DFT results

Within a mean-field microkinetic model on r2SCAN+rVV10//rev-vdW-DF2 (worse than guessing on published processes), the thermal ALD cycle RuF5 / purge / SiH(CH3)3 / purge for Ru on Ru(0001) (doses: 10 Pa for 2 s then 100 Pa for 10 s, with 5 s purges) (remark: this model missed its lab check; no growth of Ru, with solid C favoured; that may be false, as this functional puts deposition too far uphill) is found to have a net Ru loading per cycle at T = 100 °C of 0.00 atoms/nm², a net Ru loading per cycle at T = 200 °C of 0.00 atoms/nm², a net Ru loading per cycle at T = 300 °C of 0.00 atoms/nm² and a net Ru loading per cycle at T = 400 °C of 0.00 atoms/nm².
thermal ALD of RuSi on Ru/Si-terminated CsCl-type RuSi(110) from Ru(tmm)(CO)3, then SiCl4, then H2 (doses: 10 Pa for 2 s then 100 Pa for 10 s then 100 Pa for 10 s, with 5 s purges, tmm: trimethylenemethane) was studied in a mean-field microkinetic model on RPBE//rev-vdW-DF2 (worse than guessing on published processes) (remark: this model missed its lab check; the model has no sink for the precursor's carbon, so any that stays limits growth; some by-products' volatility is assumed; no growth of RuSi; that may be false, as this functional puts deposition too far uphill), where its net Ru loading per cycle at T = 100 °C equals 0.00 atoms/nm², its net Si loading per cycle at T = 100 °C equals 0.00 atoms/nm², its net Ru loading per cycle at T = 200 °C equals 0.00 atoms/nm², its net Si loading per cycle at T = 200 °C equals 0.00 atoms/nm², its net Ru loading per cycle at T = 300 °C equals 0.00 atoms/nm² and its net Si loading per cycle at T = 300 °C equals 0.00 atoms/nm².